Simulation summary

Ga3InP4 (P3m1, trigonal) / GFN1-xTB (tight binding) / atomic volume 23.2 Å³/atom